Computed values

Within MACE-MPA-0 (machine-learned potential), tetragonal Co$_4$Mo$_3$ [I4/mmm] is found to have an atomic volume of 12.8 Å³ per atom.